DFT results

HSE06 on r²SCAN geometries (VASP) predicts that interstitial Au at the (111) extrinsic stacking fault in germanium (Ge) (Fd-3m, No. 227) (defect charge +1, most favorable bulk site taken as zero) (remark: not checked against measurements; the reference site may not be converged) has an E_seg (1.7 Å from the fault midplane, coordinated by 6 Ge) of -0.113 eV.
PBEsol on rescaled r²SCAN geometries (VASP) gives one P atom replacing one Si atom at the (3,1)-type single Shockley SF on (0001) in carborundum (SiC) (P6_3mc, No. 186) (4H polytype, Zhdanov notation read towards the Si face, charge state +1, referenced to its bulk cubic site on the lower-energy side of the polar fault) (remark: not checked against measurements; uncertain by about 0.005 eV from the potential step across the fault) an E_site (cubic stacking, 0.9 Å from the fault midplane toward the anion face) of 0.039 eV, an E_site at d = 1.6 Å from the fault center (cation-face side, hexagonal layer) of 0.115 eV and an E_site (cubic stacking, 3.5 Å from the fault midplane toward the anion face) of -0.001 eV.
PBEsol on rescaled r²SCAN geometries (VASP) predicts that Os_Al at the (111) intrinsic stacking fault in aluminium (Al) (Fm-3m, No. 225) (ΔE = E(site) − E(bulk site)) (remark: not checked against measurements; the reference site may not be converged) has a site energy at 1.2 Å from the fault center (hexagonal stacking) of 0.109 eV, an E_site at d = 3.5 Å from the fault center (cubic layer) of 0.157 eV and an E_site at d = 5.8 Å from the fault center (cubic layer) of -0.095 eV.
r²SCAN (VASP) gives interstitial potassium at a coherent (111) twin boundary in elemental silicon (Si) (Fd-3m, No. 227) (defect charge +1, most favorable bulk site taken as zero) (remark: not checked against measurements) an E_seg (0.0 Å from the fault midplane, coordinated by 6 Si) of -1.605 eV, an E_seg (2.8 Å from the fault midplane, coordinated by 10 Si) of -0.002 eV, an E_seg (3.5 Å from the fault midplane, coordinated by 10 Si) of -0.001 eV and an E_seg (5.9 Å from the fault midplane, coordinated by 10 Si) of 0.001 eV.
HSE06 on r²SCAN geometries (VASP) predicts that Al_Ga at the (111) intrinsic stacking fault in gallium monoarsenide (GaAs) (F-43m, No. 216) (charge state 0, relative to its bulk site) (remark: not checked against measurements) has an E_site at d = 0.4 Å from the fault center (cation-face side, hexagonal layer) of -0.011 eV and a relative defect energy ΔE at a hexagonal (h) site 2.9 Å from the fault mid-plane towards the anion-polar face of -0.004 eV.